Relaxed structures from a DFT study of a Si vacancy near the interface of pseudomorphic Si0.5Ge0.5 on Si(001)

They can include metastable forms and reference structures, such as a clean host or a free molecule. Learned potentials proposed many of the starting structures, and made any amorphous part.

A periodic cell (Ge60Si179, charge -3, net moment 1 μB), relaxed in r2SCAN:
239
Lattice="12.174 0 0 0 12.174 0 0 0 33.1968" pbc="T T T"
Si 11.631 1.825 0.644
Ge 7.94 0.603 0.673
Si 3.077 3.045 0.704
Si 6.697 4.274 0.657
Ge 10.37 5.486 0.655
Ge 1.871 6.688 0.697
Si 5.495 7.978 0.674
Ge 9.145 9.173 0.685
Ge 0.666 10.321 0.671
Si 4.299 11.583 0.709
Ge 6.093 6.117 2.04
Ge 0.054 0.028 2.09
Si 3.676 1.222 2.091
Ge 7.269 2.456 2.093
Ge 11.021 3.632 2.077
Si 2.435 4.828 2.097
Ge 9.804 7.328 2.12
Si 1.251 8.51 2.109
Si 4.914 9.772 2.086
Si 8.502 10.968 2.114
Si 1.885 0.627 3.5
Si 5.463 1.797 3.506
Ge 9.147 3.048 3.505
Si 0.643 4.268 3.506
Ge 4.247 5.483 3.492
Ge 7.915 6.737 3.518
Si 11.655 7.891 3.507
Ge 3.076 9.159 3.501
Si 6.702 10.37 3.502
Ge 10.342 11.566 3.491
Si 6.09 0.002 4.894
Ge 1.231 2.435 4.932
Ge 4.871 3.622 4.937
Si 0.032 6.071 4.877
Si 3.655 7.311 4.894
Si 7.295 8.568 4.891
Ge 11.005 9.709 4.897
Si 2.478 11.013 4.896
Ge 9.736 1.216 4.98
Ge 8.506 4.875 4.955
Si 7.858 0.621 6.322
Ge 10.399 5.484 6.343
Ge 1.849 6.664 6.306
Ge 5.48 7.908 6.287
Ge 9.13 9.096 6.318
Ge 0.654 10.428 6.329
Si 4.275 11.603 6.275
Si 11.582 1.823 6.37
Si 3.041 3.06 6.36
Si 6.693 4.222 6.351
Ge 3.654 1.217 7.745
Si 7.261 2.414 7.716
Si 10.988 3.629 7.724
Si 2.46 4.851 7.747
Ge 1.201 8.526 7.735
Ge 4.85 9.779 7.701
Ge 8.549 10.99 7.723
Si 0.007 0.043 7.784
Ge 6.08 6.051 7.753
Si 9.716 7.282 7.758
Si 5.479 1.866 9.148
Ge 9.124 3.018 9.08
Si 7.916 6.695 9.127
Si 10.379 11.551 9.143
Si 1.815 0.622 9.166
Ge 0.623 4.241 9.16
Si 4.239 5.443 9.155
Ge 11.522 7.905 9.183
Ge 3.03 9.153 9.182
Ge 6.696 10.37 9.154
Si 4.821 3.637 10.543
Ge 8.5 4.869 10.525
Si 2.389 10.995 10.544
Ge 6.094 0.061 10.583
Ge 9.725 1.181 10.556
Si 1.253 2.416 10.578
Si 0.021 6.076 10.569
Ge 3.646 7.259 10.589
Ge 7.298 8.495 10.574
Si 10.903 9.752 10.558
Ge 0.57 10.358 11.948
Si 7.92 0.619 12.018
Ge 11.59 1.804 11.98
Si 3.037 3.046 11.971
Ge 6.65 4.221 11.968
Ge 10.355 5.49 11.956
Si 1.805 6.633 11.98
Si 5.472 7.882 11.982
Si 9.11 9.182 11.967
Ge 4.198 11.6 11.964
Si 3.623 1.252 13.37
Si 7.311 2.418 13.39
Ge 10.934 3.649 13.423
Si 2.41 4.84 13.382
Ge 6.03 6.074 13.43
Ge 9.668 7.338 13.378
Ge 1.191 8.474 13.36
Ge 4.859 9.721 13.359
Si 8.536 10.976 13.367
Si 12.136 12.147 13.398
Ge 1.8 0.606 14.764
Ge 5.458 1.824 14.79
Si 9.075 3.057 14.795
Si 0.609 4.263 14.781
Si 4.182 5.449 14.819
Si 7.883 6.661 14.807
Ge 11.512 7.934 14.831
Ge 3.031 9.072 14.819
Ge 6.708 10.374 14.785
Si 10.331 11.551 14.771
Ge 9.689 1.207 16.179
Ge 1.177 2.45 16.217
Si 4.834 3.659 16.195
Si 8.486 4.857 16.186
Ge 12.145 6.046 16.227
Si 3.609 7.243 16.232
Ge 7.281 8.488 16.215
Si 10.907 9.779 16.21
Ge 2.4 10.942 16.235
Si 6.051 12.17 16.216
Si 7.856 0.587 17.592
Si 11.51 1.812 17.612
Si 3.041 3.044 17.587
Si 6.663 4.258 17.554
Si 10.283 5.428 17.605
Si 1.792 6.694 17.629
Si 5.416 7.888 17.593
Si 9.12 9.135 17.598
Si 0.531 10.348 17.612
Si 4.253 11.561 17.601
Si 7.264 2.431 18.935
Si 6.055 6.066 18.939
Si 9.715 7.289 18.94
Si 3.62 1.214 18.95
Si 10.882 3.606 18.994
Si 2.403 4.848 18.959
Si 1.137 8.524 18.984
Si 4.829 9.725 18.958
Si 8.473 10.943 18.966
Si 12.099 12.164 18.986
Si 1.78 0.603 20.304
Si 5.448 1.824 20.302
Si 0.565 4.237 20.312
Si 4.23 5.466 20.309
Si 7.887 6.683 20.287
Si 2.986 9.135 20.314
Si 6.655 10.326 20.331
Si 9.06 2.963 20.376
Si 11.478 7.927 20.372
Si 10.272 11.544 20.371
Si 6.044 0.007 21.671
Si 1.154 2.407 21.683
Si 4.84 3.645 21.669
Si 8.494 4.858 21.654
Si 12.146 6.075 21.665
Si 3.626 7.301 21.656
Si 7.297 8.489 21.672
Si 2.359 10.956 21.679
Si 9.587 1.112 21.805
Si 10.784 9.728 21.792
Si 11.49 1.771 23.046
Si 3.006 3.025 23.02
Si 6.674 4.27 23.02
Si 10.331 5.459 23.016
Si 1.807 6.699 23.013
Si 5.451 7.935 22.999
Si 0.523 10.343 23.037
Si 4.218 11.541 23
Si 7.758 0.403 23.246
Si 8.91 9.207 23.238
Si 9.752 7.305 24.347
Si 5.158 9.848 24.343
Si 3.614 1.194 24.372
Si 7.264 2.424 24.353
Si 10.934 3.633 24.377
Si 2.434 4.874 24.367
Si 6.106 6.118 24.361
Si 1.283 8.554 24.372
Si 11.996 12.109 24.438
Si 7.602 10.654 25.044
Si 3.214 9.2 25.641
Si 1.753 0.584 25.708
Si 5.462 1.828 25.735
Si 9.109 3.012 25.728
Si 0.605 4.263 25.719
Si 4.279 5.498 25.71
Si 7.953 6.706 25.734
Si 11.598 7.941 25.712
Si 10.054 11.461 25.74
Si 7.45 8.724 26.84
Si 6.304 12.098 26.843
Si 3.717 7.364 27.032
Si 2.513 10.967 27.038
Si 9.765 1.197 27.091
Si 1.235 2.439 27.07
Si 4.885 3.671 27.069
Si 8.543 4.861 27.071
Si 0.03 6.111 27.068
Si 10.993 9.77 27.084
Si 5.617 8.014 28.277
Si 4.426 11.576 28.282
Si 7.914 0.638 28.413
Si 11.593 1.837 28.428
Si 3.072 3.056 28.421
Si 6.72 4.272 28.432
Si 10.376 5.486 28.427
Si 1.884 6.73 28.401
Si 9.167 9.124 28.412
Si 0.682 10.361 28.4
Si 3.737 1.197 29.711
Si 6.134 6.161 29.708
Si 4.933 9.761 29.703
Si 0.061 0.006 29.77
Si 7.325 2.443 29.797
Si 10.994 3.663 29.79
Si 2.477 4.898 29.77
Si 9.762 7.312 29.786
Si 1.262 8.543 29.774
Si 8.554 10.973 29.756
Si 1.908 0.609 31.11
Si 5.495 1.84 31.144
Si 9.161 3.051 31.143
Si 0.658 4.275 31.137
Si 4.317 5.524 31.11
Si 7.928 6.708 31.135
Si 11.6 7.927 31.124
Si 3.114 9.152 31.101
Si 6.724 10.363 31.114
Si 10.39 11.579 31.113
Si 9.803 1.226 32.493
Si 1.287 2.437 32.488
Si 4.878 3.676 32.496
Si 8.51 4.867 32.489
Si 0.04 6.105 32.474
Si 3.709 7.339 32.487
Si 7.306 8.538 32.487
Si 10.987 9.756 32.472
Si 2.519 10.965 32.489
Si 6.087 12.171 32.489

A periodic cell (Ge60Si179, charge -2), relaxed in r2SCAN:
239
Lattice="12.174 0 0 0 12.174 0 0 0 33.1968" pbc="T T T"
Ge 7.88 0.586 0.676
Si 11.558 1.807 0.663
Si 3.005 3.007 0.713
Si 6.646 4.253 0.662
Ge 10.32 5.463 0.654
Ge 1.797 6.649 0.69
Si 5.421 7.959 0.66
Ge 9.085 9.156 0.685
Ge 0.595 10.301 0.684
Si 4.229 11.563 0.701
Ge 6.046 6.107 2.033
Ge 0.004 0.013 2.101
Si 3.627 1.198 2.098
Ge 7.229 2.443 2.1
Ge 10.976 3.622 2.089
Si 2.389 4.806 2.098
Ge 9.764 7.314 2.115
Si 1.201 8.483 2.103
Si 4.863 9.756 2.078
Si 8.457 10.956 2.115
Si 1.843 0.607 3.508
Si 5.423 1.784 3.507
Ge 9.108 3.038 3.513
Si 0.606 4.253 3.514
Ge 4.209 5.468 3.487
Ge 7.876 6.727 3.511
Si 11.615 7.875 3.509
Ge 3.032 9.138 3.494
Si 6.658 10.357 3.498
Ge 10.297 11.553 3.499
Ge 1.213 2.425 4.938
Ge 4.851 3.616 4.935
Si 0.011 6.064 4.884
Si 3.635 7.3 4.893
Si 7.272 8.561 4.888
Ge 10.981 9.7 4.9
Si 2.453 10.997 4.898
Si 6.067 12.168 4.894
Ge 9.714 1.211 4.986
Ge 8.483 4.873 4.955
Si 7.841 0.615 6.324
Si 6.677 4.218 6.349
Ge 10.382 5.478 6.344
Ge 1.835 6.66 6.31
Ge 5.464 7.901 6.285
Ge 9.111 9.09 6.318
Ge 0.635 10.418 6.332
Si 4.256 11.593 6.275
Si 11.568 1.816 6.373
Si 3.029 3.055 6.362
Ge 3.658 1.217 7.744
Si 7.263 2.417 7.717
Si 10.991 3.63 7.727
Si 2.463 4.852 7.749
Ge 1.205 8.526 7.739
Ge 4.852 9.778 7.7
Ge 8.55 10.99 7.723
Si 0.009 0.042 7.786
Ge 6.083 6.053 7.752
Si 9.719 7.283 7.758
Si 5.488 1.867 9.149
Ge 9.132 3.018 9.084
Si 7.925 6.696 9.128
Si 10.384 11.552 9.145
Si 1.824 0.626 9.166
Ge 0.632 4.244 9.163
Si 4.249 5.447 9.155
Ge 11.53 7.907 9.185
Ge 3.038 9.158 9.184
Ge 6.702 10.371 9.152
Si 4.847 3.647 10.544
Ge 8.53 4.876 10.527
Si 2.418 11.008 10.546
Ge 6.121 0.068 10.582
Ge 9.752 1.189 10.56
Si 1.279 2.425 10.582
Si 0.048 6.084 10.572
Ge 3.673 7.27 10.588
Ge 7.326 8.504 10.571
Si 10.93 9.761 10.562
Ge 0.604 10.375 11.949
Si 7.951 0.626 12.018
Ge 11.621 1.813 11.984
Si 3.069 3.058 11.973
Ge 6.684 4.228 11.966
Ge 10.39 5.496 11.96
Si 1.838 6.647 11.98
Si 5.506 7.893 11.978
Si 9.141 9.19 11.967
Ge 4.233 11.615 11.966
Si 3.675 1.274 13.376
Si 7.357 2.432 13.392
Ge 10.988 3.663 13.431
Si 2.46 4.862 13.382
Ge 6.084 6.089 13.423
Ge 9.717 7.351 13.377
Ge 1.246 8.498 13.357
Ge 4.912 9.739 13.353
Si 8.584 10.99 13.37
Si 0.014 12.164 13.407
Ge 1.861 0.628 14.771
Ge 5.512 1.85 14.804
Si 9.127 3.071 14.798
Si 0.67 4.281 14.788
Si 4.244 5.468 14.814
Si 7.934 6.677 14.806
Ge 11.569 7.96 14.818
Ge 3.094 9.094 14.815
Ge 6.761 10.39 14.786
Si 10.384 11.569 14.775
Si 6.122 0.017 16.218
Ge 9.761 1.23 16.184
Ge 1.268 2.478 16.23
Si 4.905 3.698 16.21
Si 8.545 4.877 16.186
Ge 0.043 6.086 16.212
Si 3.699 7.271 16.222
Ge 7.353 8.509 16.213
Si 10.977 9.8 16.209
Ge 2.486 10.966 16.236
Si 7.927 0.613 17.593
Si 11.595 1.841 17.604
Si 3.136 3.063 17.619
Si 6.73 4.305 17.581
Si 10.352 5.474 17.577
Si 1.886 6.714 17.598
Si 5.502 7.917 17.604
Si 9.189 9.161 17.597
Si 0.618 10.368 17.597
Si 4.34 11.581 17.617
Si 7.33 2.46 18.934
Si 10.978 3.669 18.949
Si 9.783 7.317 18.942
Si 1.258 8.539 18.947
Si 0.034 0.017 18.967
Si 3.74 1.227 18.989
Si 2.49 4.893 18.96
Si 6.152 6.129 18.988
Si 4.939 9.752 18.981
Si 8.562 10.975 18.967
Si 1.883 0.619 20.312
Si 9.149 3.061 20.297
Si 0.647 4.275 20.296
Si 4.311 5.504 20.326
Si 11.605 7.917 20.299
Si 3.089 9.152 20.308
Si 10.383 11.586 20.334
Si 5.575 1.815 20.376
Si 7.977 6.78 20.369
Si 6.766 10.369 20.371
Si 9.741 1.25 21.674
Si 1.243 2.447 21.656
Si 4.904 3.665 21.673
Si 8.548 4.891 21.656
Si 0.037 6.095 21.664
Si 3.716 7.341 21.685
Si 10.999 9.73 21.671
Si 2.508 10.971 21.681
Si 6.259 0.011 21.795
Si 7.454 8.627 21.804
Si 11.591 1.81 22.997
Si 3.063 3.046 23.014
Si 6.717 4.286 23.022
Si 10.374 5.474 23.016
Si 1.865 6.719 23.021
Si 5.553 7.973 23.048
Si 0.649 10.379 23
Si 4.345 11.578 23.04
Si 8.134 0.531 23.242
Si 9.284 9.333 23.244
Si 7.295 2.436 24.349
Si 11.881 12.071 24.345
Si 3.584 1.192 24.374
Si 10.938 3.625 24.361
Si 2.437 4.87 24.368
Si 6.11 6.111 24.38
Si 9.783 7.315 24.354
Si 1.254 8.551 24.373
Si 5.046 9.81 24.437
Si 9.44 11.262 25.047
Si 1.654 0.546 25.644
Si 5.445 1.803 25.71
Si 9.094 3.031 25.735
Si 0.59 4.246 25.711
Si 4.265 5.48 25.721
Si 7.939 6.724 25.73
Si 11.582 7.916 25.74
Si 3.116 9.163 25.708
Si 6.989 10.452 25.741
Si 9.592 1.014 26.848
Si 10.735 9.818 26.851
Si 1.149 2.382 27.038
Si 2.356 10.953 27.039
Si 4.84 3.631 27.067
Si 8.501 4.872 27.073
Si 12.16 6.071 27.073
Si 3.632 7.306 27.069
Si 7.28 8.54 27.088
Si 6.047 12.146 27.079
Si 11.428 1.722 28.286
Si 0.445 10.343 28.284
Si 7.868 0.617 28.411
Si 2.987 3.017 28.401
Si 6.668 4.247 28.43
Si 10.324 5.462 28.432
Si 1.799 6.691 28.425
Si 5.452 7.898 28.423
Si 9.12 9.103 28.42
Si 4.189 11.559 28.401
Si 10.905 3.572 29.715
Si 1.131 8.553 29.712
Si 12.12 12.151 29.717
Si 3.606 1.206 29.776
Si 7.267 2.418 29.795
Si 2.402 4.85 29.771
Si 6.046 6.07 29.786
Si 9.704 7.286 29.792
Si 4.818 9.732 29.758
Si 8.482 10.948 29.759
Si 1.773 0.587 31.116
Si 5.426 1.819 31.147
Si 9.102 3.024 31.136
Si 0.564 4.208 31.097
Si 7.869 6.68 31.146
Si 11.533 7.904 31.126
Si 2.978 9.132 31.099
Si 6.649 10.342 31.119
Si 10.316 11.558 31.113
Si 4.222 5.459 31.151
Si 12.148 6.059 32.445
Si 9.739 1.205 32.496
Si 1.197 2.414 32.499
Si 4.813 3.634 32.527
Si 8.461 4.841 32.491
Si 3.617 7.316 32.479
Si 7.242 8.517 32.488
Si 10.924 9.738 32.474
Si 2.428 10.95 32.491
Si 6.024 12.154 32.493

A periodic cell (Ge60Si179, charge -2), relaxed in r2SCAN:
239
Lattice="12.174 0 0 0 12.174 0 0 0 33.1968" pbc="T T T"
Si 6.664 4.303 0.648
Ge 10.331 5.506 0.648
Ge 7.901 0.625 0.676
Si 11.578 1.848 0.664
Si 3.039 3.058 0.707
Ge 1.819 6.703 0.697
Si 5.449 8 0.663
Ge 9.106 9.193 0.687
Ge 0.619 10.339 0.685
Si 4.261 11.602 0.709
Ge 6.061 6.142 2.034
Ge 0.018 0.048 2.099
Si 3.646 1.239 2.095
Ge 7.24 2.485 2.09
Ge 10.984 3.66 2.085
Si 2.402 4.845 2.095
Ge 9.775 7.346 2.118
Si 1.219 8.524 2.114
Si 4.885 9.791 2.084
Si 8.473 10.99 2.115
Si 1.859 0.636 3.503
Si 5.44 1.813 3.505
Ge 9.118 3.064 3.51
Si 0.618 4.278 3.509
Ge 4.221 5.496 3.487
Ge 7.889 6.75 3.514
Si 11.628 7.899 3.51
Ge 3.052 9.169 3.5
Si 6.677 10.382 3.503
Ge 10.313 11.576 3.499
Si 6.075 0.017 4.893
Ge 1.217 2.445 4.935
Ge 4.855 3.637 4.935
Si 0.018 6.081 4.883
Si 3.642 7.322 4.896
Si 7.28 8.58 4.892
Ge 10.987 9.718 4.901
Si 2.462 11.022 4.898
Ge 9.718 1.23 4.983
Ge 8.488 4.891 4.957
Si 7.847 0.625 6.325
Ge 10.389 5.485 6.343
Ge 1.841 6.668 6.309
Ge 5.471 7.912 6.288
Ge 9.119 9.098 6.321
Ge 0.643 10.426 6.331
Si 4.264 11.606 6.275
Si 11.572 1.823 6.371
Si 3.033 3.064 6.361
Si 6.681 4.228 6.35
Ge 3.654 1.221 7.745
Si 7.261 2.421 7.717
Si 10.989 3.631 7.726
Si 2.461 4.855 7.748
Ge 1.203 8.528 7.739
Ge 4.851 9.784 7.702
Ge 8.547 10.993 7.724
Si 0.005 0.043 7.784
Ge 6.082 6.057 7.755
Si 9.72 7.284 7.759
Si 5.485 1.861 9.149
Ge 9.13 3.012 9.082
Si 7.926 6.688 9.129
Si 10.382 11.544 9.146
Si 1.819 0.614 9.166
Ge 0.63 4.235 9.161
Si 4.247 5.44 9.155
Ge 11.53 7.898 9.187
Ge 3.037 9.148 9.184
Ge 6.702 10.364 9.155
Si 4.838 3.635 10.543
Ge 8.523 4.863 10.528
Si 2.403 10.99 10.547
Ge 6.108 0.056 10.582
Ge 9.74 1.176 10.558
Si 1.267 2.409 10.579
Si 0.04 6.069 10.574
Ge 3.665 7.256 10.591
Ge 7.319 8.489 10.573
Si 10.918 9.745 10.563
Si 7.94 0.603 12.017
Ge 11.608 1.79 11.982
Si 3.058 3.033 11.967
Ge 6.675 4.205 11.964
Ge 10.382 5.472 11.963
Si 1.83 6.622 11.982
Si 5.5 7.867 11.98
Si 9.132 9.163 11.973
Ge 0.59 10.346 11.953
Ge 4.22 11.588 11.962
Si 3.653 1.242 13.368
Si 7.34 2.405 13.389
Ge 10.973 3.632 13.434
Si 2.446 4.828 13.381
Ge 6.07 6.056 13.427
Ge 9.7 7.317 13.387
Ge 1.221 8.461 13.364
Ge 4.896 9.709 13.351
Si 8.564 10.961 13.37
Si 12.163 12.136 13.403
Ge 1.835 0.597 14.761
Ge 5.492 1.804 14.792
Si 9.109 3.033 14.797
Si 0.659 4.242 14.79
Si 4.231 5.416 14.813
Si 7.918 6.63 14.818
Ge 11.549 7.905 14.838
Ge 3.075 9.055 14.807
Ge 6.743 10.353 14.788
Si 10.362 11.531 14.775
Ge 9.732 1.189 16.184
Ge 1.25 2.438 16.235
Si 4.886 3.634 16.21
Si 8.522 4.822 16.202
Ge 0.012 6.017 16.239
Si 3.667 7.218 16.204
Ge 7.325 8.465 16.213
Si 10.948 9.754 16.21
Ge 2.454 10.93 16.214
Si 6.099 12.153 16.217
Si 7.903 0.563 17.6
Si 11.566 1.806 17.596
Si 3.123 3.003 17.63
Si 6.711 4.206 17.59
Si 10.32 5.385 17.619
Si 1.868 6.659 17.601
Si 5.462 7.854 17.584
Si 9.16 9.108 17.601
Si 0.594 10.327 17.582
Si 4.3 11.542 17.595
Si 6.1 6.037 18.942
Si 9.749 7.253 18.942
Si 1.224 8.494 18.931
Si 4.877 9.699 18.93
Si 0.009 12.157 18.935
Si 3.74 1.17 19.012
Si 7.322 2.377 18.992
Si 10.919 3.562 19.019
Si 2.466 4.833 18.964
Si 8.527 10.922 18.968
Si 1.841 0.594 20.288
Si 0.614 4.234 20.297
Si 4.296 5.423 20.33
Si 7.922 6.631 20.309
Si 11.577 7.882 20.291
Si 3.045 9.112 20.293
Si 6.683 10.299 20.309
Si 10.369 11.561 20.308
Si 5.585 1.693 20.437
Si 9.123 2.874 20.441
Si 7.337 8.482 21.642
Si 10.934 9.711 21.628
Si 2.426 10.944 21.65
Si 1.232 2.423 21.652
Si 4.927 3.587 21.689
Si 8.526 4.796 21.676
Si 0.001 6.068 21.652
Si 3.672 7.282 21.653
Si 9.658 0.992 21.883
Si 6.287 12.028 21.87
Si 11.561 1.843 22.988
Si 3.059 3.029 23.01
Si 10.319 5.551 23.011
Si 1.826 6.703 23.002
Si 5.503 7.886 23.006
Si 9.03 9.42 22.983
Si 0.575 10.374 22.989
Si 4.268 11.536 22.982
Si 6.76 4.1 23.077
Si 8.22 11.869 23.678
Si 6.115 6.024 24.347
Si 9.677 7.476 24.286
Si 1.196 8.549 24.342
Si 12.163 0.043 24.37
Si 3.681 1.204 24.36
Si 7.408 2.152 24.373
Si 10.931 3.69 24.351
Si 2.437 4.873 24.355
Si 4.869 9.735 24.364
Si 6.768 10.58 25.477
Si 10.147 11.718 25.483
Si 1.831 0.639 25.702
Si 5.497 1.863 25.719
Si 9.1 3.087 25.718
Si 0.588 4.302 25.702
Si 4.261 5.502 25.707
Si 7.907 6.78 25.68
Si 11.51 7.99 25.677
Si 3.024 9.155 25.698
Si 7.297 8.697 26.917
Si 10.851 9.889 26.924
Si 6.056 0.018 27.047
Si 8.515 4.943 27.043
Si 12.145 6.154 27.039
Si 9.749 1.265 27.051
Si 1.21 2.473 27.06
Si 4.862 3.683 27.065
Si 3.64 7.34 27.05
Si 2.42 10.989 27.058
Si 5.497 8.005 28.338
Si 0.534 10.414 28.343
Si 7.895 0.653 28.389
Si 11.559 1.868 28.423
Si 3.033 3.089 28.422
Si 6.693 4.313 28.408
Si 10.335 5.53 28.415
Si 1.804 6.747 28.406
Si 9.1 9.207 28.354
Si 4.242 11.601 28.421
Si 6.078 6.163 29.73
Si 9.711 7.376 29.739
Si 1.173 8.595 29.732
Si -0.001 0.041 29.771
Si 3.635 1.255 29.778
Si 7.292 2.471 29.767
Si 10.952 3.699 29.776
Si 2.419 4.922 29.773
Si 4.854 9.771 29.758
Si 8.503 11.009 29.759
Si 5.46 1.87 31.137
Si 9.121 3.076 31.13
Si 0.607 4.297 31.14
Si 4.257 5.54 31.12
Si 7.891 6.749 31.115
Si 11.539 7.966 31.107
Si 3.018 9.174 31.109
Si 6.675 10.388 31.121
Si 10.34 11.609 31.12
Si 1.823 0.639 31.15
Si 6.048 0.028 32.49
Si 9.757 1.257 32.495
Si 1.223 2.469 32.513
Si 4.838 3.698 32.5
Si 8.474 4.9 32.47
Si 12.163 6.137 32.46
Si 3.646 7.361 32.487
Si 7.268 8.563 32.487
Si 10.943 9.785 32.476
Si 2.464 10.99 32.506
